Simulation summary

| compound | symmetry | method | volume per atom [Å3/atom] |
|---|---|---|---|
| Zr6IrP2 | P-62m | r2SCAN | 19 |